{"compound": "Fr₂Am₃O₆", "space_group": "C2/m", "method": "hybrid DFT (HSE06)", "calculated minimum direct band gap [eV]": 0.43}
{"compound": "SrHf₂F₁₀", "space_group": "C2/c", "method": "DFT (r2SCAN)", "calculated minimum direct band gap [eV]": 7.46, "bandgap calculated with spin–orbit coupling (SOC) [eV]": 7.44}
{"compound": "LiBa₂GaSe₄", "space_group": "P2₁/m", "method": "hybrid DFT (HSE06)", "calculated minimum direct band gap [eV]": 2.82, "bandgap calculated with spin–orbit coupling (SOC) [eV]": 2.55}
{"compound": "C₁₀H₆O₂S₂", "space_group": "P2₁/c", "method": "hybrid DFT (HSE06)", "calculated minimum direct band gap [eV]": 2.93, "bandgap calculated with spin–orbit coupling (SOC) [eV]": 2.81}
{"compound": "NaGdTeS", "space_group": "R3m", "method": "hybrid DFT (HSE06)", "calculated minimum direct band gap [eV]": 1.90, "bandgap calculated with spin–orbit coupling (SOC) [eV]": 1.68}
{"compound": "Ba₂SmUO₆", "space_group": "I4/m", "method": "hybrid DFT (HSE06)", "remark": "4f levels left out", "calculated minimum direct band gap [eV]": 3.95}
{"compound": "C₁₇H₁₉ClN₂Ti", "space_group": "P1̄", "method": "hybrid DFT (HSE06)", "calculated minimum direct band gap [eV]": 2.54, "bandgap calculated with spin–orbit coupling (SOC) [eV]": 2.52}
{"compound": "Cd₂UTcO₈", "space_group": "Cmmm", "method": "hybrid DFT (HSE06)", "calculated minimum direct band gap [eV]": 1.99}
{"compound": "Ta3TeI4Br3", "space_group": "P3m1", "method": "hybrid DFT (HSE06)", "calculated minimum direct band gap [eV]": 1.44, "bandgap calculated with spin–orbit coupling (SOC) [eV]": 1.36, "calculated minimum direct band gap with spin-orbit coupling [eV]": 1.40}
{"compound": "LiSm₂FeO₆", "space_group": "R3̄", "method": "hybrid DFT (HSE06)", "remark": "4f levels left out", "calculated minimum direct band gap [eV]": 2.70}
{"compound": "CrSeS", "space_group": "P-6m2", "method": "hybrid DFT (HSE06)", "calculated minimum direct band gap [eV]": 0.45}
{"compound": "TlSO₂Br", "space_group": "Pmmn", "method": "hybrid DFT (HSE06)", "calculated minimum direct band gap [eV]": 2.68, "bandgap calculated with spin–orbit coupling (SOC) [eV]": 2.62, "calculated minimum direct band gap with spin-orbit coupling [eV]": 2.65}
{"compound": "AgPb2PaS5", "space_group": "Cmc21", "method": "hybrid DFT (HSE06)", "calculated minimum direct band gap [eV]": 2.27, "bandgap calculated with spin–orbit coupling (SOC) [eV]": 1.76, "calculated minimum direct band gap with spin-orbit coupling [eV]": 1.94}
{"compound": "Ca₂MnAsO₆", "space_group": "P2₁/m", "method": "hybrid DFT (HSE06)", "calculated minimum direct band gap [eV]": 2.84}
{"compound": "Sr3NiTa2O9", "space_group": "P-3m1", "method": "hybrid DFT (HSE06)", "calculated minimum direct band gap [eV]": 4.93, "bandgap calculated with spin–orbit coupling (SOC) [eV]": 4.62}
{"compound": "Ti(HPO₃)₂", "space_group": "P3̄", "method": "hybrid DFT (HSE06)", "calculated minimum direct band gap [eV]": 4.87, "bandgap calculated with spin–orbit coupling (SOC) [eV]": 4.79}
{"compound": "CsAgPuSeS2", "space_group": "P21/m", "method": "hybrid DFT (HSE06)", "calculated minimum direct band gap [eV]": 0.66}
{"compound": "PbLa2Br2", "space_group": "P-3m1", "method": "hybrid DFT (HSE06)", "calculated minimum direct band gap [eV]": 0.82, "bandgap calculated with spin–orbit coupling (SOC) [eV]": 0.16, "calculated minimum direct band gap with spin-orbit coupling [eV]": 0.68}
{"compound": "FrMg₄P₃", "space_group": "P4/mmm", "method": "hybrid DFT (HSE06)", "calculated minimum direct band gap [eV]": 2.09, "bandgap calculated with spin–orbit coupling (SOC) [eV]": 1.96, "calculated minimum direct band gap with spin-orbit coupling [eV]": 2.06}
{"compound": "SiOF2", "space_group": "Pnna", "method": "r2SCAN+rVV10", "calculated minimum direct band gap [eV]": 7.17}
{"compound": "Mg₅Al(OH)₁₃·4H₂O", "space_group": "P1", "method": "hybrid DFT (HSE06)", "calculated minimum direct band gap [eV]": 4.96, "bandgap calculated with spin–orbit coupling (SOC) [eV]": 4.96}
{"compound": "TlCaBiCl₆", "space_group": "P3̄1c", "method": "hybrid DFT (HSE06)", "calculated minimum direct band gap [eV]": 4.44, "bandgap calculated with spin–orbit coupling (SOC) [eV]": 3.21, "calculated minimum direct band gap with spin-orbit coupling [eV]": 3.21}
{"compound": "LiEuCu₂F₈", "space_group": "I422", "method": "r2SCAN+U", "calculated minimum direct band gap [eV]": 1.03}
{"compound": "C8H6Cl4CuN4", "space_group": "P21/c", "method": "hybrid DFT (HSE06)", "calculated minimum direct band gap [eV]": 3.36}